Task: estimate the r²SCAN+rVV10 with HSE06 band edges result for an YZn(100) contact on AlP(100) (remark: this method failed a lab check: a barrier's change between two metals on one substrate).
Answer: electron barrier 0.770 eV and hole barrier 1.49 eV

Q: What does r²SCAN+rVV10 with HSE06 band edges give for a Pd2Si(11-21) contact on Ba3W2O9(11-20) (remark: this method failed a lab check: a barrier's change between two metals on one substrate)?
A: The electron barrier is 1.99 eV and the hole barrier is 2.93 eV.

Q: What does r²SCAN+rVV10 with HSE06 band edges give for a Sr3SnO(110) contact on rhombohedral BaTiO3(11-20) (remark: this method failed a lab check: a barrier's change between two metals on one substrate)?
A: The electron barrier is 0.198 eV and the hole barrier is 3.47 eV.

Q: What does r²SCAN+rVV10 with HSE06 band edges give for Pnma NiSi(001) on Ima2 Ca2Ga2O5(110) (remark: this method failed a lab check: a barrier's change between two metals on one substrate)?
A: The electron barrier is 1.24 eV and the hole barrier is 2.76 eV.